DFT results

Task: estimate the r2SCAN meta-GGA result for HT-TiPtGe (No. 62).
Answer: mean Bader charge (Ti) 1.46 e, mean Bader charge (Pt) -1.19 e and mean Bader charge (Ge) -0.27 e

Q: What does r2SCAN+rVV10 give for BaSb2Cl12 (No. 1)?
A: The mean Bader charge (Ba) is 1.65 e, the mean Bader charge (Sb) is 2.35 e and the mean Bader charge (Cl) is -0.53 e.

Task: estimate the r2SCAN meta-GGA result for LaRhAsF (No. 129).
Answer: mean Bader charge (La) 1.84 e, mean Bader charge (Rh) -0.36 e, mean Bader charge (As) -0.63 e and mean Bader charge (F) -0.85 e

Task: estimate the r2SCAN+rVV10 result for C10H16Ag2Br4N4 (No. 14).
Answer: mean Bader charge (Ag) 0.45 e, mean Bader charge (C) 0.50 e, mean Bader charge (N) -1.34 e, mean Bader charge (H) 0.12 e and mean Bader charge (Br) -0.62 e